When Nb$_{2}$Co$_{2}$GaBi in I$\bar{4}$2d, No. 122 is calculated with MACE-MPA-0 (machine-learned potential), the incompressibility is 173 GPa.
When HgBe$_{2}$Te$_{3}$ in Imm2, No. 44 is calculated with r2SCAN meta-GGA, the incompressibility is 52 GPa.
When WTiCrC$_{3}$ in P$\bar{6}$m2, No. 187 (P$\bar{6}$m2 configuration, 14% heteroatomic pairs) is calculated with PET-OMat-S (machine-learned potential), the incompressibility is 291 GPa.
When MoCoBa₂O₆ in Fm3̄m is calculated with MACE-MPA-0 (machine-learned potential), the incompressibility is 110 GPa.
When MnFePd$_{2}$ in I4/mmm, No. 139 is calculated with r2SCAN meta-GGA (remark: not the ground state), the incompressibility is 155 GPa.
When MgGd$_{3}$O in R$\bar{3}$m, No. 166 is calculated with GGA-PBEsol, the incompressibility is 69 GPa.
We ran Stillinger-Weber (force field) on Hg$_{2}$ZnSeTe$_{2}$ in P3m1, No. 156 and found that its incompressibility is 48 GPa.
We ran r2SCAN meta-GGA on LaTiNbO$_{6}$ in P$\bar{3}$1c, No. 163 and found that its incompressibility is 148 GPa.